First-principles data

Ge–O bond cleavage in Ge(OH)₂F-OSiH₃ (a cluster model of SiGe oxide) by HF and H₃O⁺ in aqueous solution (3 extra explicit H2O, [preassociated etchant] = 1 M, associative alternative to the lowest-energy path found) was studied in LC-ωPBE-D3(BJ)/SMD//B3LYP-D4 (remark: this method missed its lab check), where its activation free energy at 25 °C (largest rise from the reactants or any earlier minimum) equals 46.2 kJ mol⁻¹. An erbium substitutional on boron in h-BN was studied in r2SCAN+rVV10 with HSE06 band edges (remark: may be too deep; the host's gap may be too narrow; 4f levels left out), where its (1−/0) level relative to the valence band maximum equals 5.09 eV and its (1−/0) level's depth below the conduction band minimum equals 0.42 eV. a free-standing ZrO₂ slab (parent phase: polar orthorhombic Pca21, orientation: (101), cation layers: 6) (polar axis [001], coverage of 3 H₂O per 37 Å² on each face, with 1 H⁺ per 37 Å² shifted from the positive face to the negative face) was studied in r2SCAN+rVV10 (remark: not checked against measurements), where its average bond length of 3-fold coordinated O at the negative polar surface equals 2.12 Å, its average partial charge (Bader) of O with cation coordination number 3 at the negative polar surface equals -1.31 e, its mean M–(μ_1-OH) distance on the P− side equals 2.15 Å, its average Bader charge of OH coordinated to 1 cation on the negatively polarized surface equals -0.71 e, its avg. OH–cation bond length (CN 2, negative polar face) equals 2.24 Å and its average net Bader charge of 2-fold cation-coordinated OH at the negative polar surface equals -0.71 e. Within LAK on r2SCAN geometries, Mo-doped SnO₂ (P42/mnm, 4.17% of Sn sites substituted, 1.1×10²¹ cm⁻³) (neutral dopants arranged periodically, fixed undoped r2SCAN cell, without spin-orbit interaction) (remark: not checked against measurements) is found to have an energy shift of the top of the valence band on doping, with the cores of the host atoms lined up of 0.006 eV, an unfolded spectral weight of the valence band maximum of 100 %, a Mo character of the VBM of 0.0 %, a valence band edge spin splitting (minority minus majority) of 0.006 eV, a shift of the conduction band minimum on doping, referenced to the host atomic cores of 0.144 eV and a band-unfolding weight of the CBM state of 96 %. An oxygen–zinc divacancy in ZnO (charge +1, spin 1/2, about C1 symmetry, nucleus: Zn with 4 O at 1.93 to 1.99 Å, 1.99 Å from the atom with the most spin) was studied in hybrid DFT (HSE06) (remark: the isotropic part lacks core polarization), where its isotropic part of the zinc-67 hyperfine coupling equals -20.3 MHz and its ⁶⁷Zn anisotropic hyperfine constant b (A∥ = a + 2b) equals -1.94 MHz. Within DFT (r2SCAN), an additional Mg atom in phosphosilicate glass (PSG) containing one P atom for every eight Si atoms (charge q = +2, EF − E_VBM = Eg/2, mean of the per-cell minimum-energy sites) (remark: not checked against measurements; the glass is a bond-switching model) is found to have a solution energy with bulk magnesium as the reference state of -0.55 eV and a formation energy with μ_Mg set to the energy of an isolated Mg atom of -2.26 eV. monoclinic (P21/c) Hf0.25Zr0.75O2 with uncompensated vacancies on 3.12% of the O sites (stress-free, one quasi-random Zr24Hf8O62 cell) was studied in r2SCAN+rVV10, where its mean qB(Hf) equals 2.72 e, its mean qB(Zr) equals 2.58 e and its mean qB(O) equals -1.35 e. the dissociation of adsorbed MoCl into adsorbed Mo and Cl on Mo(321) with 16.2 preadsorbed Si atoms per nm² (cell cross-section 1.11 nm^2) was studied in rev-vdW-DF2 (remark: this method puts whole depositions too far uphill; the surface itself rearranges; the layer rearranges into a higher form than its reference, and a lower one may exist), where its reaction energy for separately adsorbed reactants and products equals 0.18 eV.